Calculated properties

When monoclinic Ni7PdAu6Al2 (space group C2) is calculated with DFT (r2SCAN), the mixing enthalpy with respect to I4/mmm Pd4Au3Al and I4/mmm Ni4Au3Al is 10.09 meV per atom.